DFT results

Formula & Symmetry & System & Method & Remark & Surface energy γ [J m⁻²] & experiment \\
\hline
Ti-Nb-Al compound TiNbAl$_{4}$ & Amm2 & (010) facet, 7.8 Å thick layer & PET-OMat-S (machine-learned potential) & - & 1.9 & - \\
ordered Sn$_{0.5}$Si$_{0.5}$O$_{2}$ & P$\bar{4}$2$_{1}$m & (100) facet, 9.1 Å thick layer & DFT (PBE) & - & 0.7 & - \\
vanadium nitride (VN) & P6$_{3}$mc & (11$\bar{2}$0) facet, 5.9 Å thick layer & DFT (PBEsol) & - & 1.7 & - \\
ordered Sc$_{0.6}$In$_{0.4}$N & C2/m & (100) facet, 9.3 Å thick layer & DFT (PBEsol) & - & 2.9 & - \\
scandium oxide (Sc$_{2}$O$_{3}$) & R$\bar{3}$c & (10$\bar{1}$1) facet, 8.9 Å thick layer & DFT (PBE) & - & 1.7 & - \\
manganese selenide (MnSe) & P6$_{3}$/mmc & (10$\bar{1}$0) facet, 13.1 Å thick layer & WC & not the ground state; doubtful: it includes the strain energy of another functional's geometry & 0.6 & - \\
copper zirconium phosphide (Cu$_{2}$ZrP$_{2}$) & P$\bar{3}$m1 & (0001) facet, 18.3 Å thick layer & PET-MAD-S 1.6 (machine-learned potential) & - & 0.8 & - \\
Ge$_{4}$Si$_{2}$Ta$_{3}$ & C2 & (001) facet, 6.7 Å thick layer & DFT (PBEsol) & - & 2.3 & - \\
Ba-Cu-Ga compound BaCu$_{2}$Ga & R$\bar{3}$m & (11$\bar{2}$0) facet, 6.5 Å thick layer & DFT (PBE) & - & 0.7 & - \\
Sr-Zn-Ag compound SrZn$_{2}$Ag & P4/mmm & (110) facet, 12.1 Å thick layer & SevenNet-l3i5 (machine-learned potential) & - & 0.3 & - \\
hcp Cu & - & (0001) facet, 4.1 Å thick layer & MS2 & doubtful: it includes the strain energy of another functional's geometry & 1.6 & Cu (fcc, Fm-3m): mean surface energy 1.7 J/m² \\
rutile MoO$_{2}$ & - & (001) facet, 4.0 Å thick layer & PET-OMAD-S (machine-learned potential) & - & 1.7 & - \\
theta-Al$_{2}$O$_{3}$ & C2/m & (001) facet, 16.5 Å thick layer & DFT (PBE) & - & 1.4 & Al2O3 (phase not stated): mean surface energy 0.905 J/m² (face) \\
AlAsIn$_{2}$P$_{2}$ & P3m1 & (11$\bar{2}$0) facet, 4.2 Å thick layer & rev-vdW-DF2 & doubtful: it includes the strain energy of another functional's geometry & 0.6 & - \\
Nb2V2CN3 & Imm2 & (100) surface, 5.7 Å film & DFT (PBEsol) & - & 3.1 & - \\
Cd-Al compound CdAl$_{5}$ & P2/m & (001) facet, 7.2 Å thick layer & WC & doubtful: it includes the strain energy of another functional's geometry & 0.9 & - \\
body-centered cubic V & - & (110) facet, 8.4 Å thick layer & DFT (PBE) & doubtful: it includes the strain energy of another functional's geometry & 2.4 & V (bcc, Im-3m): mean surface energy 2.5 J/m² \\
η-N$_{3}$Ta$_{2}$ & - & (100) facet, 8.2 Å thick layer & MACE-MPA-0 (machine-learned potential) & - & 1.8 & - \\
HInO2 & Pmn21 & (100) surface, 9.9 Å film & DFT (PBEsol) & - & 1.2 & - \\
WC-type NbN & P-6m2 & (11-20) surface, 8.8 Å film & DFT (PBEsol) & - & 3.2 & - \\
chromium manganese boride (CrMnB$_{8}$) & C2/m & (100) facet, 10.8 Å thick layer & DFT (PBE) & - & 3.7 & - \\
GeMgO$_{6}$Sc$_{2}$ & P2$_{1}$/c & (010) facet, 10.6 Å thick layer & DFT-LDA & doubtful: it includes the strain energy of another functional's geometry & 1.8 & - \\
monoclinic C$_{2}$Ca-II & - & (010) facet, 4.1 Å thick layer & DFT (PBE) & doubtful: it includes the strain energy of another functional's geometry & 0.8 & - \\
bcc Au & - & (111) facet, 4.8 Å thick layer & DFT (PBE) & - & 0.9 & Au (Fm-3m): mean surface energy 1.41 J/m² (at melting point, in vacuum, zero creep) \\
niobium tungsten carbide (NbWC$_{2}$) & P4/mmm & (110) facet, 6.6 Å thick layer & PET-MAD-S 1.6 (machine-learned potential) & - & 1.0 & - \\
magnesium nickel oxide (MgNi$_{2}$O$_{3}$) & P$\bar{3}$m1 & (10$\bar{1}$0) facet, 10.3 Å thick layer & rigid-ion Morse (force field) & - & 2.9 & - \\
Pb$_{3}$STe$_{2}$ & P$\bar{3}$m1 & (10$\bar{1}$0) facet, 3.9 Å thick layer & DFT (PBE) & - & 0.4 & - \\
TaW & Pm-3m & (110) surface, 13.8 Å film & MACE-MPA-0 (machine-learned potential) & - & 3.0 & - \\
h-BN-type MgO & - & (0001) facet, 10.6 Å thick layer & rigid-ion Morse (force field) & - & 0.9 & MgO (Fm-3m): surface energy 1.2 J/m² (experimental) \\
AlAsInP & R3m & (11$\bar{2}$0) facet, 6.1 Å thick layer & RPBE & doubtful: it includes the strain energy of another functional's geometry & 0.5 & - \\
Co5Ni & P2/m & (001) surface, 6.0 Å film & SevenNet-l3i5 (machine-learned potential) & - & 2.5 & - \\
hafnium zirconium titanium nitride (HfZr$_{2}$TiN$_{2}$) & Amm2 & (010) facet, 15.4 Å thick layer & DFT (PBE) & - & 2.2 & - \\